Simulation summary

At the DFT (r2SCAN) level, Ge5C3 (P-43m, cubic) shows a formation energy of 0.6 eV atom⁻¹.

At the DFT (PBE) level, trigonal Cs3Bi2Br9 shows a formation energy of -1.4 eV atom⁻¹.

According to DFT (PBE), ordered Mg0.5Zn0.5O (R3m, rhombohedral) has a formation energy of -2.0 eV atom⁻¹.

According to PET-OMAD-S (machine-learned potential), sulvanite Cu3VS4 has a formation energy of -0.6 eV atom⁻¹.

According to DFT (PBE), TaW2C3 (P-6m2, hexagonal) (remark: doubtful: it includes the strain energy of another functional's geometry) has a formation energy of -0.2 eV atom⁻¹.

According to PET-OMAD-S+D3(BJ) (machine-learned potential), γ-GaSe (R3m, rhombohedral) has a formation energy of -0.5 eV atom⁻¹. Measurements on GaSe (phase not stated) find a formation enthalpy of -35 kcal/mol (298 K, combustion calorimetry).

According to SevenNet-l3i5 (machine-learned potential), BaCa2PbO (P4/mmm, tetragonal) has a formation energy of -1.4 eV atom⁻¹.

According to SevenNet-0 (machine-learned potential), InAlAsSb (P3m1, trigonal) has a formation energy of -0.2 eV atom⁻¹.

According to PBE+D3(BJ), BeGeAs2 (R3m, rhombohedral) (remark: doubtful: it includes the strain energy of another functional's geometry) has a formation energy of -0.1 eV atom⁻¹.

At the DFT (PBEsol) level, MgCd3Zn2S6 (C2, monoclinic) shows a formation energy of -0.8 eV atom⁻¹.

At the PET-OMAD-S (machine-learned potential) level, GaBAl2N2P2 (Pm, monoclinic) shows a formation energy of -0.6 eV atom⁻¹.

According to optB88-vdW, a two-dimensional crystal of WMoTe3Se has a formation energy of -0.2 eV atom⁻¹.

According to SevenNet-l3i5 (machine-learned potential), Bi5SbAs6 (Cm, monoclinic) has a formation energy of 0.0 eV atom⁻¹.

At the r2SCAN+D3(BJ)-ATM level, K4CdP2 (R-3m) shows a formation energy of -0.5 eV atom⁻¹.

At the DFT-LDA level, Ga2NAs (R3m) (remark: doubtful: it includes the strain energy of another functional's geometry) shows a formation energy of -0.2 eV atom⁻¹.

At the PET-OMat-S (machine-learned potential) level, chalcopyrite ZnGeP2 (I-42d) shows a formation energy of -0.2 eV atom⁻¹. In the lab, it shows a formation enthalpy of -96.7 kJ/mol.

According to DFT (r2SCAN), Ag4B3C (P-6m2) has a formation energy of 0.5 eV atom⁻¹.

According to PW91, InAlSe3 (R3c, rhombohedral) (remark: doubtful: it includes the strain energy of another functional's geometry) has a formation energy of -0.7 eV atom⁻¹.

According to DFT-LDA, ordered In0.4Al0.6As (C2, monoclinic) has a formation energy of -0.4 eV atom⁻¹.

According to DFT (PBEsol), KNa3Te2O6 (P-3, trigonal) has a formation energy of -1.5 eV atom⁻¹.

According to SevenNet-l3i5 (machine-learned potential), ordered GaAs0.75P0.25 (P-43m, cubic) has a formation energy of -0.4 eV atom⁻¹.

At the MACE-MPA-0 (machine-learned potential) level, a sheet of In6Ga2Se5S3 shows a formation energy of -0.5 eV atom⁻¹.

According to MACE-MPA-0 (machine-learned potential), Mg3Cd2ZnO6 (C2/m) has a formation energy of -2.0 eV atom⁻¹.

At the PET-OMat-S (machine-learned potential) level, Rb2Pt3S4 (Fmmm) shows a formation energy of -0.7 eV atom⁻¹.